DFT results

| Formula | System | Theory | Remark | Result |
|---|---|---|---|---|
| amorphous Cu50Ta50 with one Cu atom replaced by Na | mean value over the sites sampled | r2SCAN meta-GGA | a learned potential made the glass | Bader charge of Na 0.71 e; volume of the Bader basin of Na 6.8 Å3; magnetic moment of Na 0.0 Bohr magnetons; distance from Na to its nearest neighbor 2.50 angstrom |
| added Na atom in a-W4N | inserted into the largest voids, then relaxed, average over sites | r2SCAN meta-GGA | a learned potential made the glass | Q_B(Na), relaxed site 0.74 e; volume assigned to sodium at rest by Bader partitioning of the charge density 6.0 Å3; magnetic moment of Na at rest 0.0 Bohr magnetons; shortest interatomic distance from Na after relaxation 2.12 angstrom |